Compound, Symmetry, System, Method, Remark, Result
Ca2Co2Cl, #194, -, DFT-r2SCAN, -, density 3.67 g/cm³; energy above competing phases 38 meV/atom; cohesive energy 3.77 eV/atom; states at Fermi level 0.27 per eV per atom
SrV3O7, #59, -, r2SCAN+U, -, bulk modulus 53 GPa
Ag2PdP2O7, #15, -, DFT-HSE06, relaxed again to a c axis 7% longer than its try's, bulk modulus in HSE06 60 GPa; shear modulus in HSE06 12 GPa; Young's modulus in HSE06 32 GPa
Sc3ZnGa2, P-3m1, (10-12) surface, DFT-r2SCAN, -, surface energy 1.64 J/m²